Q: What does DFT-PBE give for Mg6Al3BS12 (space group Pm)?
A: The energy of formation is -1.2 eV per atom.

Q: What does DFT-PBEsol give for the H(i)[0] defect in tetragonal iridium(IV) oxide (IrO2) (space group P42/mnm, no. 136) ((001)-oriented, in-plane biaxial strain of +0.75%, supercell size 24 atoms)?
A: The largest shift of a host atom is 0.302 Å.

Q: What does DFT-PBE give for the Se(C) defect (site 3 of 3) in monoclinic Hf2CN (space group C2, no. 5) (1/9 substitution)?
A: The density of states within about 0.4 eV of the Fermi level is 0.230 states/eV per atom.

Task: estimate the DFT-r2SCAN result for a tetragonal Ru-Fe-Ni compound RuFe2Ni(110) slab (space group P4/mmm, no. 123) (4.2 Å thick layer) (remark: doubtful: it includes the strain energy of another functional's geometry).
Answer: surface energy 2.1 J/m²

Q: What does DFT-PBE give for the Pb(Ti) defect in orthorhombic hafnium titanium nitride (HfTiN2) (space group Pmmn, no. 59) (1/8 substitution)?
A: The density of states within about 0.4 eV of the Fermi level is 0.357 states/eV per atom.

Task: estimate the DFT-r2SCAN result for trigonal Pt-Au-Sn compound PtAuSn2 (space group P-3m1, no. 164).
Answer: density of states within about 0.2 eV of the Fermi level 0.410 states/eV per atom and mean Fermi velocity 8.158 10⁵ m/s

Task: estimate the MACE-MPA-0 (machine-learned potential) result for a neutral Ge-on-Si antisite in zinc-blende SiGe (space group F-43m) (32-atom cell, Si-rich).
Answer: defect formation energy -0.1 eV

Q: What does PBE+D3(BJ) give for a free-standing 2D crystal of trigonal PtSeTe (space group P3m1, no. 156) (1-layer slab)?
A: The energy of formation is -0.2 eV per atom.

Task: estimate the PBE+D3(BJ) result for a free-standing 2D crystal of 2H-stannic sulfide (5L).
Answer: ionization potential 6.6 eV
In experiments on SnS2 (P-3m1), the ionisation energy is 6.44 eV (single crystal, 300 K, slight surface contamination, possible band bending, XPS).

Q: What does DFT-PBE give for RbK5Cl6 (space group C2/m) (remark: doubtful: it includes the strain energy of another functional's geometry)?
A: The energy of formation is -2.0 eV per atom.

Q: What does DFT-PBEsol give for the Sc(Zr) defect in cubic Zr-Ni-Zn compound ZrNi4Zn (space group F-43m, no. 216) (1/4 substitution)?
A: The lattice constant a is 6.678 Å, the mean distance from the doped site to its 16 nearest neighbours is 2.797 Å and the change in volume per atom is -0.274 %.

Task: estimate the MACE-MPA-0 (machine-learned potential) result for tetragonal Ti-Co-Al compound TiCo2Al2 (space group I4mm, no. 107).
Answer: shear modulus (Hill average) 67.42 GPa, Young's modulus (Hill average) 175.8 GPa, elastic constant C11 233.7 GPa, elastic constant C12 107.0 GPa, elastic constant C13 121.4 GPa and elastic constant C33 181.3 GPa

Task: estimate the DFT-r2SCAN result for the Ga(Ge) defect (site 2 of 4) in orthorhombic Ge2Si3 (space group Imm2, no. 44) (1/12 substitution).
Answer: lattice constant a 3.884 Å, lattice constant b 3.914 Å, lattice constant c 27.75 Å, mean distance from the doped site to its 4 nearest neighbours 2.409 Å and change in volume per atom 0.085 %

Task: estimate the HSE06@PBE result for orthorhombic gallium aluminum arsenide (GaAl5As6) (space group Pmm2, no. 25).
Answer: calculated widest gap near the Fermi level 2.080 eV and calculated gap between filled and empty levels 2.080 eV

Task: estimate the DFT (LDA) result for tetragonal tantalum titanium carbide (Ta2TiC3) (space group I4/mmm, no. 139).
Answer: density of states within about 0.2 eV of the Fermi level 0.313 states/eV per atom

Task: estimate the DFT-r2SCAN result for Al3InN4 (space group P-43m).
Answer: bulk modulus 191 GPa